DFT results

Compound & System & Functional & Remark & ¹⁷O C_Q [MHz] & ηQ \\
\hline
amorphous-phase InGaZnO4 & O atom (bonded to 3 In and 1 Ga at 1.91 to 2.33 Å), pristine, quenched model 6 & r2SCAN meta-GGA & such values missed their lab check; a learned potential made the glass & 2.49 & 0.57 \\